Computed values

Calculations on the gas-phase dissociative electron attachment e⁻ + SiMe3(nPr) → SiMe3⁻ + nPr with ωB97M-V//ωB97X-D3(BJ) (remark: not checked against measurements) yield a 0 K thermochemical limit for the reaction of 2.94 eV.
With r2SCAN-D4//ωB97X-D3(BJ), we obtain for the gas-phase DEA channel NbO(OH)2 + e⁻ → NbO(OH)⁻ + OH (remark: not checked against measurements; a ground state's spin is unsure) a 0 K thermochemical limit for the reaction of 4.21 eV.
With r2SCAN-D4//ωB97X-D3(BJ), we obtain for the gas-phase ion-pair formation e⁻ + InF2(OH) → InF2⁺ + OH⁻ + e⁻ (remark: not checked against measurements) a 0 K thermochemical limit for the reaction of 10.72 eV.
With ωB97M-V//ωB97X-D3(BJ), we obtain for the gas-phase ion-pair formation e⁻ + InMe(NHtBu) → In(NHtBu)⁺ + CH3⁻ + e⁻ (remark: not checked against measurements) a 0 K thermochemical limit for the reaction of 7.92 eV.
With ωB97M-V//ωB97X-D3(BJ), we obtain for the gas-phase dissociative ionization e⁻ + Si2Cl6 → Si(SiCl3)Cl2⁺ + Cl + 2 e⁻ (remark: not checked against measurements) a 0 K thermochemical limit for the reaction of 12.10 eV.
With PBE0-D3(BJ)//ωB97X-D3(BJ), we obtain for the reaction RhF3(g) + e⁻ → RhF2(g) + F⁻(g) (remark: not checked against measurements) a 0 K thermochemical limit for the reaction of -0.70 eV.
With CCSD(T)//ωB97X-D3(BJ), we obtain for the polar dissociation of an isolated PO(OH)2 molecule to PO(OH)⁺ and OH⁻ by electron impact (remark: not checked against measurements) a 0 K thermochemical limit for the reaction of 11.53 eV.
With r2SCAN-D4//ωB97X-D3(BJ), we obtain for the reaction SiCl(NH2)3(g) + e⁻ → Si(NH2)3(g) + Cl⁻(g) (remark: not checked against measurements) a 0 K thermochemical limit for the reaction of 1.41 eV.
Calculations on the gas-phase dissociative electron attachment e⁻ + BMeF2 → BMeF⁻ + F with B2GP-PLYP-D3(BJ)//ωB97X-D3(BJ) (remark: not checked against measurements) yield a 0 K thermochemical limit for the reaction of 7.10 eV.
Calculations on dissociative electron attachment to gas-phase C2H5Cl yielding CH3CHCl⁻ + H (parent molecule: chloroethane) with PBE0-D3(BJ)//ωB97X-D3(BJ) (remark: not checked against measurements) yield a 0 K thermochemical limit for the reaction of 3.61 eV.
Calculations on the gas-phase dissociative electron attachment e⁻ + Ru(acac)(CO)2 → Ru(acac)(CO)⁻ + CO (acac: acetylacetonato) with PBE0-D3(BJ)//ωB97X-D3(BJ) (remark: not checked against measurements; a ground state's spin is unsure) yield a 0 K thermochemical limit for the reaction of 1.27 eV.
With ωB97M-V//ωB97X-D3(BJ), we obtain for SiHFCl⁺ formation from gas-phase SiHFCl2 (e⁻ + SiHFCl2 → SiHFCl⁺ + Cl + 2e⁻) (remark: not checked against measurements) a 0 K thermochemical limit for the reaction of 12.85 eV.